DFT results

HSE06 run on V_O–Cl complex near the a-HfO2/a-SiO2 interface, a-HfO2 side of interface 1, d = 5.5 Å (remark: one site in one model; the glass itself may hold the carrier; includes a wider rearrangement of the stack; this method missed its lab check) finished: transition level above valence band of amorphous HfO2 (+3/+1) = 0.82 eV
HSE06 run on interstitial O atom in the vicinity of the a-HfO2/a-Al2O3 interface, z = 0.9 Å into a-Al2O3 (z = 0 at interface 2), nearest bonded atoms 2 O at q = +2, 2 Al and 2 Hf at q = -2 (remark: one site in one model; the glass itself may hold the carrier; the defect moves or rebonds away from this site; not converged with the cell's size; its depth differs with its charge; this method missed its lab check) finished: transition level above valence band of amorphous HfO2 (+2/0) = 0.80 eV, transition level below conduction band of amorphous HfO2 (+2/0) = 4.75 eV, transition level above valence band of amorphous Al2O3 (+2/0) = 0.59 eV, transition level below conduction band of amorphous Al2O3 (+2/0) = 4.85 eV